Computed values

monoclinic Sc₄GeSe₂O [P2/m, #10] was studied in PBEsol, where its Debye temperature from elastic constants equals 442.4 K. monoclinic VSeBr [P2₁/m, #11] was studied in r2SCAN+D3(BJ), where its cell volume per atom equals 23.0 A^3/atom.